Simulation summary

With r2SCAN, we obtain for BaSrAgSb (F-43m) a lattice parameter a of 8.141 Å. Calculations on CoCu3Ni3 (R3m, No. 160) with r2SCAN yield a lattice parameter a of 2.482 Å and a unit-cell parameter c of 43.06 Å.